1. rutile (TiO2), Pd_Ti, charge -1, spin 1/2, about D2h symmetry, nucleus: Pd with 6 O at 2.02 to 2.11 Å, part of the defect and with the most spin: DD-PBE0 on HSE06 geometries spin density integrated over the atom's Voronoi cell 0.585 electrons
2. ZB GaAs, Si_As–Va_As complex, charge +1, spin 1/2, about Cs symmetry, nucleus: Ga with 4 As at 2.45 to 2.48 Å, 4.03 Å from the atom with the most spin: HSE06 (remark: this charge is never the stable one) spin density integrated over the atom's Voronoi cell 0.017 electrons, s contribution to the site's PAW-sphere spin magnetisation 0.004 electrons, l = 1 component of the spin population in the atom's PAW sphere 0.009 electrons, d contribution to the site's PAW-sphere spin magnetisation 0.002 electrons
3. diamond cubic Si [Fd-3m], B on Si's site next to Te on Si's site, charge 0, spin 1/2, about Cs symmetry, nucleus: Si with 4 Si at 2.35 to 2.36 Å, 5.78 Å from the atom with the most spin, mean of 4 alike: PBEsol on HSE06 geometries (remark: the cell is far too small for this state; sensitive to the k-mesh) spin density integrated over the atom's Voronoi cell 0.005 electrons
4. A-La2O3, N_O–Si_La complex, charge -1, spin 1/2, on the O site with 4 La at a mean 2.39 Å, about C1 symmetry, nucleus: La with 7 O at 2.32 to 2.79 Å, 3.86 Å from the atom with the most spin: r²SCAN on HSE06 geometries (remark: this charge is never the stable one; the cell is far too small for this state) spin density integrated over the atom's Voronoi cell 0.007 electrons
5. monoclinic ZrO2, Ti_Zr–Va_O complex, charge -1, spin 1/2, on the O site with 3 Zr at a mean 2.09 Å, about C1 symmetry, nucleus: O with 2 Zr at 2.03 to 2.12 Å and 1 Ti at 2.04 Å, 2.04 Å from the atom with the most spin: r²SCAN on HSE06 geometries spin density integrated over the atom's Voronoi cell 0.009 electrons
6. hafnon (HfSiO4), P_Si–P_Si complex, charge -1, spin 1/2, about C1 symmetry, nucleus: Si with 4 O at 1.61 to 1.63 Å, 5.48 Å from the atom with the most spin: r²SCAN on HSE06 geometries (remark: this charge is never the stable one) spin density integrated over the atom's Voronoi cell 0.001 electrons
7. monoclinic HfO2 [P2_1/c, No. 14], W_Hf–Va_Hf complex, charge -1, spin 1/2, about C1 symmetry, nucleus: W with 7 O at 1.75 to 2.30 Å, part of the defect, 3.67 Å from the atom with the most spin: r²SCAN on HSE06 geometries (remark: this charge is never the stable one) spin density integrated over the atom's Voronoi cell 0.000 electrons
8. 3C-SiC, vanadium incorporated on the silicon sublattice, 3C polytype, charge 0, spin 1/2, about D2d symmetry, nucleus: Si with 4 C at 1.89 Å, 4.36 Å from the atom with the most spin, mean of 4 alike: PBEsol on HSE06 geometries (remark: not a gapped ground state in this method) spin density integrated over the atom's Voronoi cell 0.002 electrons
9. beta-Si3N4, Bi_Si, charge -2, spin 1/2, about Cs symmetry, nucleus: Si with 4 N at 1.67 to 1.78 Å, 3.46 Å from the atom with the most spin, mean of 2 alike: DD-PBE0 on HSE06 geometries spin density integrated over the atom's Voronoi cell 0.006 electrons
10. wurtzite AlN [P63mc], C on N's site next to Zr on Al's site, charge +1, spin 1/2, about C3v symmetry, nucleus: C with 3 Al at 1.97 Å and 1 Zr at 2.10 Å, part of the defect and with the most spin: r²SCAN on HSE06 geometries spin density integrated over the atom's Voronoi cell 0.637 electrons
11. diamond-cubic Ge [Fd-3m, No. 227], N_Ge–Va_Ge complex, at the measured lattice, charge -2, spin 1/2, about Cs symmetry, nucleus: Ge with 4 Ge at 2.45 to 2.47 Å, 4.28 Å from the atom with the most spin, mean of 2 alike: HSE06 (remark: probably depends on the cell's size; sensitive to the k-mesh) spin density integrated over the atom's Voronoi cell 0.021 electrons, s contribution to the site's PAW-sphere spin magnetisation 0.002 electrons, l = 1 component of the spin population in the atom's PAW sphere 0.011 electrons
12. ordered Hf0.5Zr0.5O2 [Pc, No. 7], Ga_Hf–La_Hf complex, polar orthorhombic phase, Hf and Zr in alternate (001) planes, charge -1, spin 1/2, about C1 symmetry, nucleus: La with 8 O at 2.31 to 2.93 Å, part of the defect, 4.48 Å from the atom with the most spin: r²SCAN on HSE06 geometries (remark: this charge is never the stable one) spin density integrated over the atom's Voronoi cell 0.019 electrons
13. rutile SnO2 [P42/mnm], In on Sn's site next to Sb on Sn's site, charge +1, spin 1/2, about Cs symmetry, nucleus: Sn with 6 O at 2.07 to 2.08 Å, 3.7 Å from the atom with the most spin: DD-PBE0 on HSE06 geometries spin density integrated over the atom's Voronoi cell 0.000 electrons
14. antiferrodistortive TiSrO3, vanadium incorporated on the titanium sublattice, charge 0, spin 1/2, about C1 symmetry, nucleus: V with 6 O at 1.75 to 2.02 Å, part of the defect and with the most spin: PBEsol on HSE06 geometries (remark: some of the distortion may be the host's own) spin density integrated over the atom's Voronoi cell 0.728 electrons
15. alpha-quartz SiO2 [P3_221, No. 154], Mg_Si–Li_i complex, charge 0, spin 1/2, about C1 symmetry, nucleus: Si with 4 O at 1.60 to 1.63 Å, 3.73 Å from the atom with the most spin: DD-PBE0 on HSE06 geometries spin density integrated over the atom's Voronoi cell 0.000 electrons
16. zinc-blende Si0.5Ge0.5 [F-43m, No. 216], Ga_Si–H_i complex, an ordered alloy, charge -1, spin 1/2, about Cs symmetry, nucleus: Si with 4 Ge at 2.38 to 2.40 Å, 8.23 Å from the atom with the most spin: HSE06 (remark: this charge is never the stable one; probably depends on the cell's size) spin density integrated over the atom's Voronoi cell 0.012 electrons, s contribution to the site's PAW-sphere spin magnetisation 0.002 electrons, l = 1 component of the spin population in the atom's PAW sphere 0.003 electrons